First-principles data

Task: estimate the r2SCAN result for hexagonal Al3 B16 Mg4 Sc1 [#191].
Answer: volume per atom 9.1 Å^3/atom

Q: What does r2SCAN give for orthorhombic Ca1 Ga3 Na1 P4 [#17]?
A: The net magnetic moment μ is 0.00 μB/atom.

Q: What does r2SCAN+U give for orthorhombic F2 V1 [#62]?
A: The calculated band gap is 2.65 eV.

Q: What does a calculation of effective masses (r2SCAN on HSE06's structure, without spin-orbit coupling) give for tetragonal Be1 Br4 Se4 Zn5 [#111]?
A: The conduction-band density of states effective mass is 0.28 mₑ, the DOS effective mass m$_d$* for holes is 4.69 mₑ, the direction-averaged hole mass is 1.47 mₑ, the smallest vertical gap to the next band up among states near the conduction band edge is 0.90 eV, the m*$_e$ along the lightest axis is 0.24 mₑ and the largest principal value of the conduction-band effective mass tensor is 0.38 mₑ.